Computed values

RPBE run on Mn3SnP (R-3m) (remark: doubtful: it includes the strain energy of another functional's geometry) finished: E_form = -0.01 eV atom⁻¹